Computed values

Within RPBE//r2SCAN+rVV10, the reaction O-SiMe3* + InMe3 → O-InMe2* + SiMe4 (inhibitor's displacement; following O-H* + SiMe3(NMe2) → O-SiMe3* + HNMe2; the grafted Si is bonded to one O of the surface) on low-cristobalite SiO2(101) with 4.9 single silanol groups per square nanometre (surface supercell of 1.63 nm²) (remark: not checked against measurements) is found to have a precursor-state adsorption energy before reaction (negative = bound) of 0.14 eV, a reaction energy from separated reactants to separated products of -0.09 eV, a product-complex energy relative to the separated reactants (products adsorbed, not yet desorbed) of 0.24 eV and a product desorption energy of -0.33 eV.

Within rev-vdW-DF2//r2SCAN+rVV10, the etch step (*Si)2(*SiCl)SiCl + HCl(g) → (*Si)(*SiCl)SiCl2 + *SiH (HCl breaking the Si-Si back bond; biaxially strained by +2%) on Cl/Si(100)-(2×1) with Cl-Si-Si-Cl dimers (in-plane cell area of 1.23 nm²) (remark: not checked against measurements) is found to have an adsorption energy of the pre-reaction complex (negative if exothermic) of -0.15 eV and a reaction energy from separated reactants to product of 0.01 eV.